Simulation summary

* rock-salt BaO, +4.5% shear strain between [001] and [110]: GLLB-SC (remark: doubtful) average electron effective mass 0.52 mₑ [experimental value: unstrained BaO (phase not stated): electron mass = 0.59 m_e (600 K, Hall mobility)]
* SrGeSb2O8 in C2/m: HSE06 average electron effective mass 0.39 mₑ